Calculated properties

* RuSi [F-43m]: revPBE total energy with respect to the P213 structure 907.2 meV per atom
* NiSi [No. 216]: GGA-PBEsol (remark: doubtful: it includes the strain energy of another functional's geometry) total energy with respect to the P213 structure 756.2 meV per atom
* CsCl-type CoSi: rSCAN (remark: doubtful: it includes the strain energy of another functional's geometry) total energy with respect to the P213 structure 167.8 meV per atom